DFT results

Task: estimate the r2SCAN result for Sn11RuO24 (Pmmm, #47).
Answer: bulk modulus B 211 GPa

Task: estimate the r2SCAN result for AlSiTe (R-3m, #166).
Answer: cell volume per atom 28.0 Å³/atom

Q: What does r²SCAN+rVV10 give for a neutral missing aluminum atom (VAl) in HgAlSbTe (R3m, #160) (Al-rich)?
A: The formation enthalpy is 2.68 eV.

Q: What does r²SCANh give for Bi8BeIr7O32 (P1) (remark: the magnetic order is undecided)?
A: The maximum on-site magnetic moment is 0.87 μ_B and the spontaneous magnetization is 0.02 T.